Simulation summary

| Crystal | Symmetry | Functional | Long-wavelength index of refraction | Electronic contribution to the dielectric constant | Refractive index n (λ = 589 nm) | Long-wavelength birefringence | Birefringence value (Δn) at λ = 589 nm | Threshold energy for direct absorption of 1 per micrometer [eV] |
|---|---|---|---|---|---|---|---|---|
| AsCaLaS | R3m | r2SCAN+rVV10 shifted to the HSE06 gap | 2.83 | 8.00 | 3.32 | 0.098 | 0.089 | 1.63 |